Computed values

* antifluorite Rb2Se in Fm-3m: HSE03 computed band gap 2.57 eV